First-principles data

TiAlMo5 in Fmm2, at 1.5 GPa | r2SCAN meta-GGA | lattice constant a: 3.172 Å | cell length b: 4.456 Å | length of lattice vector c: 30.66 Å | ρ_calc: 8.501 g/cm^3 | average distance from each atom to its closest neighbor: 2.692 Å | shortest center-to-vertex distance in the Mo coordination polyhedron: 2.658 Å
IrMnSrAs2 in F222, +1.6% uniaxial strain along [001] | DFT (PBEsol) | lattice constant a: 5.567 Å | cell length b: 5.570 Å | length of lattice vector c: 12.48 Å | ρ_calc: 8.318 g/cm^3 | average distance from each atom to its closest neighbor: 2.602 Å | shortest center-to-vertex distance in the Ir coordination polyhedron: 2.440 Å
Sn5SSe3Te in R3m, at 3 GPa | DFT (PBEsol) | lattice constant a: 4.164 Å | length of lattice vector c: 50.66 Å | ρ_calc: 6.484 g/cm^3 | average distance from each atom to its closest neighbor: 2.916 Å | shortest center-to-vertex distance in the Se coordination polyhedron: 2.926 Å | longest Se bond length in the first coordination shell: 2.933 Å
PtTaTe4 in P2/m | rev-vdW-DF2 | lattice constant a: 6.022 Å | cell length b: 3.880 Å | length of lattice vector c: 6.979 Å | ρ_calc: 9.028 g/cm^3 | average distance from each atom to its closest neighbor: 2.749 Å | ∠(a, c) of the conventional cell: 90.87 degrees
HfSb in P6_3/mmc | r2SCAN meta-GGA | lattice constant a: 4.102 Å | length of lattice vector c: 13.28 Å | ρ_calc: 10.30 g/cm^3 | average distance from each atom to its closest neighbor: 2.871 Å | shortest distance between hafnium and a neighbouring atom: 2.848 Å
Mn23C6 in Fm-3m, at 1.5 GPa | DFT (PBEsol) (remark: doubtful) | lattice constant a: 10.23 Å | ρ_calc: 8.297 g/cm^3 | average distance from each atom to its closest neighbor: 2.066 Å | shortest center-to-vertex distance in the C coordination polyhedron: 2.023 Å | longest C bond length in the first coordination shell: 2.041 Å | volume change: -0.491 %; vs measured: Mn23C6 (Fm-3m) at ambient pressure: density 7.53 g/cm³ (X-ray density); Mn23C6 (face-centred cubic, Fm-3m) at ambient pressure: a = 10.57 Å
Ta2HfGe2 in P4/mbm | r2SCAN meta-GGA | lattice constant a: 6.947 Å | length of lattice vector c: 3.539 Å | ρ_calc: 13.33 g/cm^3 | average distance from each atom to its closest neighbor: 2.639 Å | shortest center-to-vertex distance in the Ta coordination polyhedron: 2.656 Å | longest Ta bond length in the first coordination shell: 2.737 Å
Pt9Zr2Mg in P4/mmm, +1% biaxial strain in the (110) plane | r2SCAN meta-GGA | lattice constant a: 4.005 Å | length of lattice vector c: 12.03 Å | ρ_calc: 16.89 g/cm^3 | average distance from each atom to its closest neighbor: 2.804 Å | shortest center-to-vertex distance in the Zr coordination polyhedron: 2.801 Å | longest Zr bond length in the first coordination shell: 2.887 Å